| crystal | symmetry | system | theory | remark | work function [eV] | experiment |
|---|---|---|---|---|---|---|
| Hf2ZnIn | P4/mmm | (110) surface, 6.4 Å film | HSE06 hybrid DFT | - | 3.9 | - |
| cobaltous oxide | No. 186 | (101̄0) facet, 14.9-Å-thick slab | r2SCAN meta-GGA | not the ground state; doubtful | 5.8 | CoO (Fm-3m): work function 4.6 eV (photoemission spectroscopy) |
| Ag7Cu | P4/mmm | (110) surface, 4.0 Å film | DFT (PBEsol) | - | 4.6 | - |
| CN | No. 58 | (010) facet, 10.6-Å-thick slab | r2SCAN meta-GGA | doubtful | 4.3 | - |